DFT results

According to revTPSS, Ti3Co3GeSi2 (P-6) (-1.2% uniaxial strain along [1-100]) has an electronic DOS in a window of about ±0.2 eV centered on the Fermi energy of 0.686 states/eV per atom.
According to PBE, In2Ag (No. 140) has an electronic DOS in a window of about ±0.2 eV centered on the Fermi energy of 0.374 states/eV per atom and an energy per atom referenced to the I4/mmm structure of 49.40 meV atom⁻¹.
At the PBE+D3 level, BaCu3O4 (Cmmm) shows an electronic DOS in a window of about ±0.2 eV centered on the Fermi energy of 0.371 states/eV per atom.
At the PBE level, ordered Hf0.5Zr0.25Ti0.25N (No. 10) ((001)-plane biaxial strain: +1%) shows an electronic DOS in a window of about ±0.2 eV centered on the Fermi energy of 0.394 states/eV per atom, an energy relative to the unstrained structure of 3.146 meV atom⁻¹ and a direction-averaged in-plane stress σip (positive for tension) of 4.606 GPa.